Simulation summary

LDA (VASP, on a learned potential's structure) predicts that a (11-22) grain boundary in Ru has a grain-boundary energy γGB of 0.89 J/m2.
LDA (Quantum ESPRESSO, on a learned potential's structure) predicts that a Σ5(310) grain boundary in Cu has a grain-boundary energy γGB of 1.06 J/m2.
PET-MAD (a learned potential) gives the Rh Σ3(110) twist GB a grain-boundary energy γGB of 1.15 J/m2 and an excess volume ΔV/A of 0.329 Å.
r2SCAN (VASP, on a learned potential's structure, coarse mesh) gives the Mo Σ13(320) grain boundary a grain-boundary energy γGB of 1.90 J/m2.
PET-MAD (a learned potential) gives a Σ9(114) grain boundary in Ir a grain-boundary energy γGB of 1.49 J/m2 and an excess volume ΔV/A of 0.258 Å.
PET-MAD (a learned potential) predicts that a Σ11 (113) coincidence site lattice (CSL) boundary in Co has a grain-boundary energy γGB of 0.581 J/m2 and an excess volume ΔV/A of 0.140 Å.